Calculated properties

* Si substituting for Ru at the Σ3 (111)[1-10] symmetric tilt grain boundary in CsCl-type RuAl, 1.62 solute atoms per nm²: r²SCAN (remark: not checked against measurements) energy of segregation from the same kind of site in bulk RuAl to the most stable site (negative if bound) -1.38 eV